According to GGA-PBE, SnGe3HfSiN8 (space group Pm) has a mixing energy relative to SnGe3Si2N8 and SnGe3Hf2N8 in the Pm structure of 31.87 meV per atom.